Calculated properties

- CrVN2 (Pmm2, orthorhombic): PBE cell volume per atom 8.3 Å^3/atom